Calculated properties

the gas-phase dissociative electron attachment e⁻ + AlOF2 → AlF2⁻ + O by CCSD(T)//ωB97X-D3(BJ) (remark: not checked against measurements) → thermodynamic threshold (T = 0 K) 2.55 eV